Computed values

Calculations on Se on C's site in C [Fd-3m] (neutral) with r2SCAN yield a distance between Se and its 3 nearest C neighbours of 1.83 Å, a radial force constant kr between Se and each of its 3 nearest C neighbours of 14.6 eV/Å², an interatomic distance r(Se–C) to the 4th closest C atom of 1.90 Å and a bond-stretching force constant k between Se and its 4th closest C atom of 10.9 eV/Å².